{"formula": "thortveitite-type dizinc pyrophosphate", "measured": "Zn2P2O7 (α, C2/c): density = 4.13 g/cm³ (single crystal, X-ray density, X-ray diffraction)", "xc": "r2SCAN meta-GGA", "density [g/cm³]": 4.28, "energy above competing phases [meV/atom]": 7, "cohesive energy [eV/atom]": 4.87}
{"formula": "Ge₂NiY", "sg": "Cmcm", "xc": "r2SCAN meta-GGA", "density [g/cm³]": 6.91, "energy above competing phases [meV/atom]": -16, "cohesive energy [eV/atom]": 4.88, "states at Fermi level [per eV per atom]": 0.40}
{"formula": "CoFePr₂Si₆", "sg": "Amm2", "xc": "r2SCAN meta-GGA", "density [g/cm³]": 5.69, "energy above competing phases [meV/atom]": 39, "states at Fermi level [per eV per atom]": 0.30}
{"formula": "NbO(PO4)", "sg": "P4/n", "xc": "r2SCAN meta-GGA", "density [g/cm³]": 4.00, "cohesive energy [eV/atom]": 6.12}